Computed values

Task: estimate the DFT (r2SCAN) result for YPdGa5 (space group P4/mmm).
Answer: nearest neighbours (Pd–Ga) 2.57 Å, nearest neighbours (Ga–Ga) 2.74 Å and nearest neighbours (Y–Ga) 2.97 Å

Task: estimate the DFT (r2SCAN) result for Sr2AlO3F (space group P4/nmm).
Answer: nearest neighbours (Al–O) 1.81 Å, nearest neighbours (Sr–O) 2.49 Å and nearest neighbours (Sr–F) 2.54 Å

Q: What does DFT (r2SCAN) give for YHfF7 (space group P21)?
A: The nearest neighbours (Hf–F) is 2.00 Å and the nearest neighbours (Y–F) is 2.17 Å.

Q: What does DFT (r2SCAN) give for Ba2BiVO6 (space group Cmc2_1)?
A: The nearest neighbours (V–O) is 1.71 Å, the nearest neighbours (Bi–O) is 2.21 Å and the nearest neighbours (Ba–O) is 2.63 Å.